a C dangling bond (backed by three Si) near the interface of SiO2 on the polar faces of 4H-SiC, 0.8 Å into the 4H-SiC from interface 2, the C face, (000-1), of 4H-SiC against SiO2, total charge 0, reaction: C-H + H2O → C-OH + H2
functional: HSE06 + transition-state theory with a kT/h prefactor
remark: one path at one site in one model; a lower spin state wasn't relaxed; not checked against measurements
log10 of the zero-point-corrected forward rate per second (at 125 °C): -66.9
log10 of the zero-point-corrected forward rate per second (at 400 °C): -34.1
log10 of the zero-point-corrected reverse rate per second (at 125 °C): -39.9
log10 of the zero-point-corrected reverse rate per second (at 400 °C): -18.1

O dangling bond (single Si back-bond) near SiO2 on Si(111), model no. 2, 0.7 Å into the amorphous SiO2 from interface 2, total charge 0, reaction: O-H → bare O + H in a nearby bond
functional: HSE06 + transition-state theory with a kT/h prefactor
remark: one path at one site in one model; not checked against measurements
log10 of the zero-point-corrected forward rate per second (at 125 °C): -22.0
log10 of the zero-point-corrected forward rate per second (at 400 °C): -7.5
log10 of the zero-point-corrected reverse rate per second (at 125 °C): 4.2
log10 of the zero-point-corrected reverse rate per second (at 400 °C): 8.0

missing oxygen atom near the interface of o-HfO2(100) on a-SiO2, 5.0 Å into the amorphous SiO2 from interface 1, total charge 0, reaction: Si-Si + H2 → Si-H + H-Si
functional: r2SCAN+rVV10 + transition-state theory with a kT/h prefactor
remark: one path at one site in one model; may include a change elsewhere in the stack; not checked against measurements
log10 of the zero-point-corrected forward rate per second (at 125 °C): -13.2
log10 of the zero-point-corrected forward rate per second (at 400 °C): -2.3
log10 of the zero-point-corrected reverse rate per second (at 125 °C): -21.7
log10 of the zero-point-corrected reverse rate per second (at 400 °C): -7.4

unsaturated bond on a Si atom bonded to three N atoms, close to the interface of Si3N4 on the polar faces of Al0.25Ga0.75N, 1.0 Å into the amorphous Si3N4 from interface 2, the N face, (000-1), of Al0.25Ga0.75N against Si3N4, total charge 0, reaction: Si-H + HF → Si-F + H2
functional: r2SCAN + transition-state theory with a kT/h prefactor
remark: one path at one site in one model; not checked against measurements
log10 of the zero-point-corrected forward rate per second (at 125 °C): -9.7
log10 of the zero-point-corrected forward rate per second (at 400 °C): -0.2
log10 of the zero-point-corrected reverse rate per second (at 125 °C): -8.9
log10 of the zero-point-corrected reverse rate per second (at 400 °C): 0.3

a Si dangling bond (backed by three Si) near the interface of Al2O3 on Si(001), 0.5 Å into the Si from interface 2, the lower (001) face of Si against Al2O3, total charge 0, reaction: among the atoms of Si-Cl + H2O, a step that breaks Si-Cl, Al-O and O-H and forms Si-O, Al-Cl and O-H
functional: HSE06 + transition-state theory with a kT/h prefactor
remark: one path at one site in one model; a more direct path may be much lower; more than one step, with one saddle converged; not checked against measurements
log10 of the zero-point-corrected forward rate per second (at 125 °C): 6.0
log10 of the zero-point-corrected forward rate per second (at 400 °C): 9.1

SiO2 on pseudomorphic Si0.75Ge0.25(001) with the in-plane lattice constant of Si, Si dangling bond (backed by two Si and one Ge, a model of the Pb1 centre) near the interface, 1.0 Å into the Si0.75Ge0.25 from interface 1, total charge 0, reaction: Si-H + HCl → Si-Cl + H2
functional: r2SCAN+rVV10 + transition-state theory with a kT/h prefactor
remark: one path at one site in one model; not checked against measurements
log10 of the zero-point-corrected forward rate per second (at 125 °C): -0.7
log10 of the zero-point-corrected forward rate per second (at 400 °C): 5.1
log10 of the zero-point-corrected reverse rate per second (at 125 °C): 1.6
log10 of the zero-point-corrected reverse rate per second (at 400 °C): 6.5

a regular Hf-O bond near the interface of HfO2 on Ge(001), 1.8 Å into the amorphous HfO2 from interface 1, the upper (001) face of Ge against HfO2, total charge 0, reaction: among the atoms of Hf-O + HF, a step that breaks O-Hf, O-Hf, O-Hf, O-Hf, Hf-O and O-H and forms O-Hf and O-H
functional: HISS + transition-state theory with a kT/h prefactor
remark: one path at one site in one model; a more direct path may be much lower; not checked against measurements
log10 of the zero-point-corrected forward rate per second (at 125 °C): -9.7
log10 of the zero-point-corrected forward rate per second (at 400 °C): -0.2
log10 of the zero-point-corrected reverse rate per second (at 125 °C): -19.0
log10 of the zero-point-corrected reverse rate per second (at 400 °C): -5.7

regular Si-N bond near the Si3N4/Si(001) interface, 1.8 Å into the amorphous Si3N4 from interface 1, total charge 0, reaction: among the atoms of Si-N + H2, a step that breaks H-H and forms Si-H, Si-H and N-H
functional: HSE06 + transition-state theory with a kT/h prefactor
remark: one path at one site in one model; a more direct path may be much lower; not checked against measurements
log10 of the zero-point-corrected forward rate per second (at 125 °C): -6.4
log10 of the zero-point-corrected forward rate per second (at 400 °C): 1.7
log10 of the zero-point-corrected reverse rate per second (at 125 °C): 8.3
log10 of the zero-point-corrected reverse rate per second (at 400 °C): 10.4

a regular Si-O bond near the interface of amorphous Hf0.5Zr0.5O2 on amorphous SiO2, 1.5 Å into the amorphous SiO2 from interface 1, total charge 0, reaction: Si-O + H2 → Si-H + H-O
functional: HSE06 + transition-state theory with a kT/h prefactor
remark: one path at one site in one model; not checked against measurements
log10 of the zero-point-corrected forward rate per second (at 125 °C): 4.1
log10 of the zero-point-corrected forward rate per second (at 400 °C): 7.9
log10 of the zero-point-corrected reverse rate per second (at 125 °C): 1.9
log10 of the zero-point-corrected reverse rate per second (at 400 °C): 6.6

germanium dangling bond with two Si back-bonds and one Ge back-bond near the SiO2/Si0.25Ge0.75(001) interface, Si0.25Ge0.75 relaxed, 0.9 Å into the Si0.25Ge0.75 from interface 1, total charge 0, reaction: Ge-H → bare Ge + H on a nearby anion
functional: HSE06 + transition-state theory with a kT/h prefactor
remark: one path at one site in one model; this method missed its lab check
log10 of the zero-point-corrected forward rate per second (at 125 °C): -12.9
log10 of the zero-point-corrected forward rate per second (at 400 °C): -2.1

near-interface trivalent germanium (two Ge back bonds, one O back bond), Al2O3 on Ge(001), 0.3 Å into the Ge from interface 2, the lower (001) face of Ge against Al2O3, total charge 0, reaction: Ge-H → bare Ge + H on a nearby anion
functional: r2SCAN + transition-state theory with a kT/h prefactor
remark: one path at one site in one model; not checked against measurements
log10 of the zero-point-corrected forward rate per second (at 125 °C): 8.0
log10 of the zero-point-corrected forward rate per second (at 400 °C): 10.3

regular Al–O bond near the a-Al2O3/monolayer WSe2 interface, 1.8 Å into the amorphous Al2O3 from interface 1, total charge 0, reaction: among the atoms of Al-O + HF, a step that breaks Al-O and O-H and forms Al-F and O-H
functional: HISS + transition-state theory with a kT/h prefactor
remark: one path at one site in one model; a more direct path may be much lower; an end point may not be fully relaxed; may include a change elsewhere in the stack; not checked against measurements
log10 of the zero-point-corrected forward rate per second (at 125 °C): 2.9
log10 of the zero-point-corrected forward rate per second (at 400 °C): 7.2

N DB with three Ga back bonds near the Al2SiO5/(0001) GaN interface, 1.1 Å into the GaN from interface 2, the N face, (000-1), of GaN against Al2SiO5, total charge 0, reaction: N-H + H′2 → N-H′ + HH′
functional: HSE06 + transition-state theory with a kT/h prefactor
remark: one path at one site in one model; not checked against measurements
log10 of the zero-point-corrected forward rate per second (at 125 °C): -5.6
log10 of the zero-point-corrected forward rate per second (at 400 °C): 2.2
log10 of the zero-point-corrected reverse rate per second (at 125 °C): -5.6
log10 of the zero-point-corrected reverse rate per second (at 400 °C): 2.2

near-interface trivalent silicon (two Si back bonds, one O back bond), HfSiO4 on Si(001), 0.7 Å into the Si from interface 1, the upper (001) face of Si against HfSiO4, total charge 0, reaction: Si-H + H′2 → Si-H′ + HH′
functional: HISS + transition-state theory with a kT/h prefactor
remark: one path at one site in one model; the same calculation in HSE06 missed its lab check
log10 of the zero-point-corrected forward rate per second (at 125 °C): -15.2
log10 of the zero-point-corrected forward rate per second (at 400 °C): -3.5

vacant O site near the boundary between HfO2 and GaAs(110), 0.0 Å into the GaAs from interface 1, the upper (110) face of GaAs against HfO2, total charge +1, reaction: H in the O vacancy → the vacancy + H on a nearby anion
functional: HSE06 + transition-state theory with a kT/h prefactor
remark: one path at one site in one model; not checked against measurements
log10 of the zero-point-corrected forward rate per second (at 125 °C): -5.8
log10 of the zero-point-corrected forward rate per second (at 400 °C): 2.1
log10 of the zero-point-corrected reverse rate per second (at 125 °C): 6.7
log10 of the zero-point-corrected reverse rate per second (at 400 °C): 9.4

a Si dangling bond (backed by three Si) near the interface of HfO2 on Si(001), 0.7 Å into the Si from interface 2, the lower (001) face of Si against HfO2, total charge 0, reaction: Si-H + H′2 → Si-H′ + HH′
functional: r2SCAN+rVV10 + transition-state theory with a kT/h prefactor
remark: one path at one site in one model; the same calculation in HSE06 missed its lab check
log10 of the zero-point-corrected forward rate per second (at 125 °C): -9.7
log10 of the zero-point-corrected forward rate per second (at 400 °C): -0.2
log10 of the zero-point-corrected reverse rate per second (at 125 °C): -4.2
log10 of the zero-point-corrected reverse rate per second (at 400 °C): 3.0

non-defect Zr-O bond near the interface of a-Al2O3 covered by a-ZrO2, 1.3 Å into the amorphous ZrO2 from interface 1, total charge 0, reaction: Zr-O + H2 → Zr-H + H-O
functional: RPBE + transition-state theory with a kT/h prefactor
remark: one path at one site in one model; not checked against measurements
log10 of the zero-point-corrected forward rate per second (at 125 °C): 9.3
log10 of the zero-point-corrected forward rate per second (at 400 °C): 11.0
log10 of the zero-point-corrected reverse rate per second (at 125 °C): 5.6
log10 of the zero-point-corrected reverse rate per second (at 400 °C): 8.8

intact O site in the near-interface region of amorphous SiO2 on β-Ga2O3(-201), 1.0 Å into the β-Ga2O3 from interface 1, total charge +1, reaction: O-H → H on another O, sought towards the channel's middle
functional: HSE06 + transition-state theory with a kT/h prefactor
remark: one path at one site in one model; not checked against measurements
log10 of the zero-point-corrected forward rate per second (at 125 °C): -10.9
log10 of the zero-point-corrected forward rate per second (at 400 °C): -1.0
log10 of the zero-point-corrected reverse rate per second (at 125 °C): -10.3
log10 of the zero-point-corrected reverse rate per second (at 400 °C): -0.6

SiO2 on pseudomorphic Si0.5Ge0.5(001) with the in-plane lattice constant of Si, Si dangling bond (backed by two Si and one Ge, a centre of the Pb family) near the interface, 0.9 Å into the Si0.5Ge0.5 from interface 1, total charge 0, reaction: Si-H + H2O → Si-OH + H2
functional: r2SCAN+rVV10 + transition-state theory with a kT/h prefactor
remark: one path at one site in one model; the reactants have a lower arrangement; not checked against measurements
log10 of the zero-point-corrected forward rate per second (at 125 °C): -2.5
log10 of the zero-point-corrected forward rate per second (at 400 °C): 4.0